First-principles data

At the DFT (PBEsol) level, the band of the torsion of OH bonded to Si (mixed with the skeletal bend at C bonded to three C and Ru; one mode per cell) at the reacting site after the step O-H* + Ru(EtCp)(dmpd) → O-Ru(dmpd)* + EtCpH (dmpd = 2,4-dimethylpentadienyl) on low-cristobalite SiO2(101) (single-silanol coverage: 4.9 nm⁻²) (slab model with a cell area of 1.6 nm²) (remark: such values missed their lab check in r2SCAN+rVV10; the product may have lower forms; less sure, as it couples to atoms that were held) shows a harmonic vibrational frequency of 588 cm^-1.